Simulation summary

Compound; Functional; Remark; Adsorption energy (negative if bound) [eV]; Formation energy (against CH4(g) and H2(g)) [eV]
CH₃CH₂CH₃ adsorbed on the Al-terminated (110) surface of γ-TiAl; optB88-vdW//rev-vdW-DF2; the same calculation in rev-vdW-DF2 missed its lab check; -0.32; 1.01